compound, symmetry, case, theory, percentage ratio of third-order to harmonic forces under classical thermal sampling, 100 × τ_4ph⁻¹/τ_total⁻¹ for heat-carrying modes, coherence contribution to lattice thermal conductivity in percent
C7Y4, P21/c, at T = 600 K, r2SCAN, 22, 12, 12
AgNbS3, Cmcm, at T = 300 K, r2SCAN, 15, 25, 4
Al2Cl8V, C2/c, at T = 300 K, r2SCAN+U+rVV10, 20, 18, 19
CrCu3S4, P-43m, at T = 600 K, r2SCAN, 29, 28, 3